When the gas-phase dissociation 1,4-C6H4F2 → C6H3F2 (SMILES Fc1[c]cc(F)cc1) + H (parent molecule: 1,4-difluorobenzene) is calculated with CCSD(T)//ωB97X-D3(BJ) (remark: not checked against measurements), the bond dissociation energy at 0 K is 4.93 eV.

We ran rev-vdW-DF2 on a parallel bilayer of SnS2 midway between AbC AbC and AbC BcA stacking (sites labeled bottom to top, uppercase for anions and lowercase for cations) (remark: not checked against measurements; sensitive to the choice of valence shells) and found that its energy relative to AbC AbC stacking is 25.17 meV per unit cell and its interlayer spacing between the facing atomic planes is 3.103 Å.

We ran r2SCAN+rVV10 on the reaction Ba* + 2 F* → Ba vacancy + BaF2(g) at a top Ba atom (originally bonded to 7 F) on BaF2(111) (1.48 nm² cell) (remark: not checked against measurements) and found that its desorption energy of the etch product is 5.99 eV.

We ran RPBE ΔSCF on r2SCAN+rVV10 geometries on an O atom (bonded to C, and to 2 Al and Ru of the surface) of intact adsorbed acetone on bare RuAl (110) substrate (adsorbed at a surface density of 1.00 × 10¹⁴ per cm²) (remark: its lab check passed, but had no case like this) and found that its core-level O 1s binding energy (from the Fermi level, calibrated to one measured line) is 531.75 eV.

When the reaction 1/2 H2(g) → H(surface) on initially bare CoSi2(111), ending in a Si-Co-Si trilayer, after adsorbing 12.8 H per nm² (surface area of 1.10 nm² per cell) is calculated with rev-vdW-DF2//r2SCAN+rVV10 (remark: not checked against measurements), the mean reaction energy (from zero up to this coverage) is -0.31 eV and the mean reaction energy (from 8.2 per nm² up to this coverage) is -0.17 eV.

We ran r2SCAN+rVV10 on the reaction Si-H + H2 → Si-H + H2 of one molecule with one Si-H bond in a-Si:H supercell of composition H12Si108 (hydrogen atomic fraction 10%) (at one 1.5 Å bond picked as typical, with the attacked Si bonded to H at 1.50, Si at 2.38, Si at 2.39 and Si at 2.41 Å, and the leaving H to 1 Si, at the transition state) (remark: a learned potential made the glass; other bonds change too) and found that its Bader charge of the attacked Si is 0.66 e, its Bader charge of the leaving H is -0.32 e, its Bader charge of the molecule's attacking H is -0.48 e and its Bader charge of the transferred H is 0.05 e.

When F adsorbed on clean NiAl(110), coverage 13.0 nm⁻² (surface area of 0.92 nm² per cell) is calculated with r2SCAN+rVV10 (remark: a rebuilt layer, which a real surface needn't reach; from a provisional projection), the mean ICOHP of the intact back bonds to Ni before the modification (surface Al bonded to 1 F of the added atoms) is -1.30 eV and the mean ICOHP of the intact back bonds to Ni after the modification (surface Al bonded to 1 F of the added atoms) is -1.39 eV.

When interstitial Mo in zinc-blende InP in F-43m is calculated with DD-RSH-CAM, the distance from the Mo atom to its nearest neighbour, P (charge +3) is 2.44 Å and the distance from the Mo atom to its nearest neighbour, P (charge +2) is 2.49 Å.

We ran HISS on a stack of SiO2 on Si3N4 (interface #1) (remark: one small model of the interface; the same calculation in HSE06 missed its lab check) and found that its valence band offset (VBM of amorphous Si3N4 less that of amorphous SiO2) is 2.64 eV and its conduction band offset (CBM of amorphous SiO2 less that of amorphous Si3N4) is 0.63 eV.

When an O atom (neighbours Zn at 2.04 Å (which has 4 O), Zn at 2.07 Å (4 O), In at 2.15 Å (5 O), In at 2.21 Å (6 O); 2.74 Å from the defect) at an O vacancy (charge 0; the missing O was bonded to 2 In and 2 Zn; nearest metals Zn at 1.6 Å, In at 2.0 Å, Zn at 2.1 Å, In at 2.3 Å and Zn at 3.4 Å) in indium zinc oxide (amorphous, 1 In per 1 Zn) (broadened by 1 eV, energy scale aligned to the experimental peak of ZnO) is calculated with r2SCAN with half a core hole (remark: not checked against measurements; a learned potential made the glass; it may ionize in a larger cell), the peak cross-section of the O K-edge absorption (1st of 2 peaks) is 0.85 Mb and the peak cross-section of the O K-edge absorption (2nd of 2 peaks) is 1.10 Mb.

We ran harmonic transition-state theory on optB88-vdW//rev-vdW-DF2 on the reaction Ti(N(CH3)2)3(Cp)* → Ti(cyclo[CCHCHCHCH])(N(CH3)2)3* + H* on N/Ti-terminated TiN(100) (remark: the same calculation in rev-vdW-DF2 missed its lab check on barriers) and found that its log10 of the forward rate constant in s⁻¹ (200 °C) is 4.3, its log10 of the forward rate constant in s⁻¹ (300 °C) is 5.5, its log10 of the forward rate constant in s⁻¹ (400 °C) is 6.3, its log10 of the backward rate constant in s⁻¹ (300 °C, per site at unit coverages) is -1.7 and its log10 of the reaction probability per collision from the gas (300 °C) is -4.3.

We ran HSE06 on r2SCAN geometries on an O atom (bonded to 1 In and 2 Ga at 1.82 to 2.11 Å) in amorphous In-Ga-Zn oxide (In:Ga:Zn = 1:4:1) (defect-free, quenched sample 2) (remark: such values missed their lab check; a learned potential made the glass) and found that its quadrupole coupling C_Q of ¹⁷O is 3.64 MHz.

We ran DFT-HSE06 on Si on C's site next to interstitial H in 4H-SiC in P63mc (4H polytype, charge 0, spin 1/2, on the hexagonal site of C, about Cs symmetry, nucleus: C with 4 Si at 1.87 to 1.90 Å, 4.78 Å from the atom with the most spin) (remark: this charge is never the stable one) and found that its isotropic ¹³C hyperfine coupling a is 19.1 MHz, its axial ¹³C hyperfine coupling b (A∥ = a + 2b) is 2.98 MHz, its net spin on the atom (in its Voronoi cell) is 0.032 electrons, its net s spin on the atom (in its PAW sphere) is 0.003 electrons and its net p spin on the atom (in its PAW sphere) is 0.014 electrons.

When Ti–N bond scission by HCl(aq) in the Ti(OH)3-NHTi(OH)3 cluster model of an oxidized Ti nitride surface (3 more waters included explicitly, 1 mol dm⁻³ etchant with its components already associated, metal first takes up the new ligand) is calculated with PBE0-D3(BJ)/SMD//B3LYP-D4 (remark: this method missed its lab check; in ωB97M-V/SMD it lies below a neighboring minimum, so is no barrier from that side; includes the metal's uptake of water; the metal may hold too few waters; forms with a further bridge, which can be much lower, were left out), the Gibbs energy of the first transition state relative to the separated reactants (Ti-Cl forms, 25 °C) is -29.1 kJ/mol.

When a rutile TiO2/ZrO2 (001) superlattice (5 and 1 cation planes in turn, stress-free, space group Cmcm, the ideal rutile cell's axes a ≤ b, single domain at 0 K and fixed strain) is calculated with DFT (LDA) (remark: the same calculation in r2SCAN+rVV10 missed its lab check; the rutile cell can't hold a distortion that may lower it; functionals disagree over twofold along one direction; undoped rutile TiO2 comes out much too soft), the mean static permittivity is 198, the static permittivity normal to the layers is 372, the static permittivity along a is 111, the static permittivity along b is 111 and the static permittivity along c is 372.

We ran r2SCAN+rVV10 on one Xe atom in Si27C18O45H54 model of organosilicate glass (SiCOH) with a methyl-to-silicon ratio of 2:3 (most stable site in a single supercell, center 2.93 Å from the nearest unperturbed host atom, shortest guest–host distance d(Xe–H) = 3.29 Å) (remark: not checked against measurements; the glass is a bond-switching model) and found that its solution energy (from the free gas, negative if bound) is -0.22 eV and its zero-point correction to the solution energy is 0.01 eV.